Zr3N3SCl (space group R-3m) / r2SCAN+rVV10 / barrier to sliding 1.09 meV/Å² / barrier to sliding, at the harder gap if there are two 1.09 meV/Å²
orthorhombic Al1 Cl1 Se1 (space group Pnnm) / r2SCAN+rVV10 / barrier to sliding 0.00 meV/Å² / barrier to sliding, at the harder gap if there are two 0.00 meV/Å²